r2SCAN ΔSCF on r2SCAN+rVV10 geometries run on adsorbate-free Mo(110), N atom (in C4H12N2Sn; bonded to 2 C and Sn) of reacted Sn(NMe2)4 (split into C4H12N2Sn (on Mo) and 2 × C2H6N (on Mo)), coverage 0.89 per nm² (remark: not checked against measurements; other products may be lower; the hole is probably overscreened in this small cell; a charge-transfer final state, so the main line may lie higher) finished: N 1s binding energy shift with respect to N bound to 2 C and one Sn in gas-phase TDMASn after adding the work function of the adsorbate-free surface = -0.82 eV, final-state (screening) part of the N 1s shift (relative to N bonded to 2 C and Sn in gaseous Sn(NMe2)4, after adding the adsorbate-free surface's work function) = -2.10 eV
rev-vdW-DF2 run on a-SiO2 with 4.1 surface OH sites per nm², band of the Hf-N stretch of N bonded to two C and Hf (mixed with the skeletal bend at N bonded to two C and Hf; rock of CH3 bonded to N; the 3rd highest in wavenumber of 3 such; one mode per cell) at the reacting site after the step O-H* + Hf(NEtMe)4 → O-Hf(NEtMe)3* + HNEtMe, 1.5 nm² cell (remark: such values missed their lab check in r2SCAN+rVV10; one small patch, and a learned potential made the glass; the product may have lower forms) finished: harmonic frequency ω = 476 cm⁻¹
r2SCAN with a full core hole run on amorphous indium gallium zinc oxide with an atomic ratio of In:Ga:Zn = 2:1:2, mean spectrum of 8 random O atoms, defect-free, quenched sample 3, 1 eV broadening, energy scale calibrated to ZnO's measured peak (remark: not checked against measurements; a learned potential made the glass) finished: X-ray absorption cross section at the single peak of the oxygen K edge = 1.03 Mb
HSE06 (relaxed in HSE06) run on O interstitial in amorphous Ga2O3, at a site where it rests at charge 0 as a peroxide ion, with O bonded to Ga at 1.93 Å, Ga at 2.05 Å, and O bonded to Ga at 1.85 Å, Ga at 2.02 Å (remark: a learned potential made the glass; not checked against measurements, and a related check on crystals missed; the RPA puts such levels lower in energy; one site in one model) finished: charge-state transition level (-2/0) under the CBM = 1.84 eV
B2GP-PLYP-D3(BJ)//ωB97X-D3(BJ) run on the gas-phase dissociation MgCl(NHtBu) → Mg(NHtBu) + Cl (remark: not checked against measurements) finished: BDE(0 K) = 4.81 eV
RPBE + transition-state theory with r2SCAN vibrations run on the Al adatom on Al-terminated CsCl-type ScAl(100), ideal cut, lowest-energy termination (remark: the same calculation in r2SCAN missed its lab check on pure metals' adatoms) finished: decimal logarithm of the defect diffusivity in cm²/s at 300 °C = -4.5, log10 of the surface mass-transport diffusivity δD (cm³/s) at 100 °C, stoichiometric crystal = -24.3, log10 of the surface mass-transport diffusivity δD (cm³/s) at 300 °C, stoichiometric crystal = -18.7, log10 of the surface mass-transport diffusivity δD (cm³/s) at 400 °C, stoichiometric crystal = -17.2
RPBE on rescaled rev-vdW-DF2 geometries run on Ni substituting for one Si atom at a depth of 3.0 Å in Si-terminated NiSi2(111) (remark: the same calculation in rev-vdW-DF2 missed its lab check on pure metals) finished: substitutional formation energy referenced to ferromagnetic solid Ni and to solid Si = -0.19 eV, ΔE_seg (this site minus the equivalent site at 4.6 Å depth) = 0.22 eV
PBEsol with spin–orbit coupling + Landauer transport run on body-centred cubic W(110) / S / body-centred cubic W(110) stack with S at 12.3 × 10¹⁴ cm⁻², listed from the bottom up, close-packed rows parallel (remark: the same calculation in r2SCAN missed its lab check on sharp joins of pure metals; an idealized interface) finished: area-normalized resistance = 32.9 fΩ m², average electron reflection coefficient = 96.1 %, Landauer conductance per unit area = 0.02919 ×10¹⁵ S/m²
optB88-vdW//rev-vdW-DF2 run on the reaction CH3OH* → CH3* + OH* on Al/Rh-terminated RhAl(110) (remark: the same calculation in rev-vdW-DF2 missed its lab check) finished: barrier height from the adsorbed reactant to the transition state = 1.42 eV, transition-state energy relative to the gas-phase reactant = 0.67 eV
ωB97X-D3(BJ) run on an intermediate of the gas-phase oxidative addition Ru(acac)2(CO) + SiH4 → RuH(SiH3)(acac)2(CO), singlet, with both the old and the new bonds; acac: acetylacetonate finished: molar entropy at 298 K and 1 bar referenced to the isolated reactants = -144.5 J/(mol K), net charge of the first reactant fragment from Hirshfeld population analysis = 0.01 e
transition-state theory on r2SCAN+rVV10 run on TiN(111), with a full layer of O in the places of the next N, and H on one O in three, reaction O-H* + MoO2Br2 → O-MoO2Br* + HBr, 0.93 nm² cell, gas at 10 Pa (remark: this method missed its lab check on sticking probabilities; a structure isn't fully relaxed; the path was followed in a higher electronic state) finished: log10 of the back-reaction rate constant in s⁻¹ at 250 °C = 10.1
PBE0-D3(BJ)/SMD//B3LYP-D4 with no outer waters and a literature proton hydration energy run on the aqueous equilibrium C5H9NO2 ⇌ C5H8NO2⁻ + H⁺, ligand, in any protonation state: L-prolinate (remark: the same calculation in ωB97M-V/SMD missed its lab check; the method's mean absolute error on like measurements is 3.8 log units) finished: negative base-10 logarithm of the acid dissociation constant at 25 °C = 13.9